First-principles data

PBEsol on HSE06 geometries run on hexagonal La2O3 (P-3m1), Zn on La's site, charge 0, spin 1/2, about Cs symmetry (remark: a lower, rearranged state exists) finished: total lanthanum spin population = -0.01 electrons, total oxygen spin population = 1.01 electrons, total zinc spin population = 0.00 electrons